Calculations on CF₂C(O)CHC(CF)O on the (101) face of Al/Cu-terminated θ-CuAl₂ with rev-vdW-DF2 yield a longest C-F bond length within the adsorbate of 1.39 Å.